Computed values

* ScGa<sub>2</sub>N<sub>3</sub> [P3m1]: DFT (LDA) density 5.217 g/cm³, mean nearest-neighbour distance 1.953 Å, a-axis lattice constant 3.230 Å, cell parameter along the c axis 7.974 Å, average distance from the Sc site to its 4 nearest neighbors 2.039 Å